monoclinic Fe3NiB4 (Pm, No. 6) | GGA-PBE (remark: doubtful: it includes the strain energy of another functional's geometry) | energy of mixing from FeB and NiB in the Pnma structure: -5.963 meV/atom